r2SCAN predicts that rhombohedral LiVO$_3$ (lithium metavanadate) (R3c) has a lowest optical vibration of 184 cm⁻¹ and a width of negative permittivity between 770 and 1250 cm⁻¹ of 99.2 cm⁻¹. HSE06 gives trigonal Mg$_2$Al$_2$Se$_5$ (P-3m1) a calculated band gap of 2.1 eV. r2SCAN gives hexagonal CaRh$_6$B$_4$ (P6/mmm) a bulk modulus of 198 GPa. PBEsol gives orthorhombic Hg$_2$BeTe$_3$ (Cmc2$_1$) (temperature: 300) a lattice thermal conductivity in its best direction at 300 K by the Boltzmann equation in PBEsol of 1.36 W/(m K), a mean lattice thermal conductivity with one isotope of each element at 300 K by the Boltzmann equation in PBEsol of 1.20 W/(m K), a share of the heat-carrying phonons' scattering that is by four-phonon collisions at 300 K by the Boltzmann equation in PBEsol of 28.9 %, a free path beyond which half of the heat is carried at 300 K by the Boltzmann equation in PBEsol of 97.2 nm, a lattice thermal conductivity along a at 300 K by the Boltzmann equation in PBEsol of 1.06 W/(m K) and a lattice thermal conductivity along b at 300 K by the Boltzmann equation in PBEsol of 1.18 W/(m K). optB88-vdW predicts that bismuthinite (Bi2S3) (Pnma) has a net moment of 0.0 μB/atom. r2SCAN gives tetragonal Y$_3$U$_2$Ru$_4$ (I4/mmm) a reflectance at 58.4 nm by TDDFT of 4.96 %, a reflectance at 30.4 nm by TDDFT of 2.31 %, a depth of absorption at 58.4 nm by TDDFT of 10.6 nm and a depth of absorption at 30.4 nm by TDDFT of 15.2 nm. Boltzmann equation in the hybrid HSE06 gives monoclinic VOF$_2$ (vanadyl difluoride) (Cc) (remark: without scattering by spins) a ratio of the best direction's lattice thermal conductivity to the worst's at 300 K by the Boltzmann equation in HSE06 of 1.52, a lattice thermal conductivity in its worst direction at 300 K by the Boltzmann equation in HSE06 of 5.05 W/(m K) and a mean lattice thermal conductivity in HSE06 at 300 K of 6.4 W/(m K). r2SCAN gives Sc4ZrN5 (Immm) an energy of formation of -2.2 eV/atom. r²SCAN+rVV10 gives orthorhombic SrYCuS$_3$ (Pnma) a bulk modulus of 62 GPa. HSE06 predicts that orthorhombic NaLu$_2$F$_7$ (Cmm2) has a calculated band gap of 8.4 eV. Meep, on r²SCAN gives orthorhombic La$_3$Co$_2$Sn$_7$ (Cmmm) a wire-grid extinction ratio at 193 nm of 14.8 dB and a wire-grid transmittance at 193 nm of 30 %. r²SCAN+U+rVV10 predicts that a trigonal CsBiMnCl$_6$(10-12) slab (P312) has a surface energy of 0.2 J/m2. r²SCAN+rVV10 predicts that hexagonal Cd(SH)I (P6$_3$mc) has a bulk modulus of 24 GPa. PBE0 gives rhombohedral Ag$_7$Zr$_6$F$_{31}$ (R-3) (remark: without LO-TO splitting) a top optical phonon of 577 cm-1. r2SCAN gives a rhombohedral Th$_2$PbC(0001) slab (R-3m) a surface energy of 1.2 J/m2. r2SCAN predicts that stannite Cu$_2$ZnSiTe$_4$ (I-42m) has a lattice thermal conductivity along a at 300 K by the Boltzmann equation in r2SCAN of 9.29 W/(m K), a lattice thermal conductivity along b at 300 K by the Boltzmann equation in r2SCAN of 9.29 W/(m K), a lattice thermal conductivity along c at 300 K by the Boltzmann equation in r2SCAN of 7.32 W/(m K), a free path beyond which half of the heat is carried at 300 K by the Boltzmann equation in r2SCAN of 145.7 nm, a mean lattice thermal conductivity with one isotope of each element at 300 K by the Boltzmann equation in r2SCAN of 8.86 W/(m K) and a share of the heat-carrying phonons' scattering that is by four-phonon collisions at 300 K by the Boltzmann equation in r2SCAN of 15.2 %.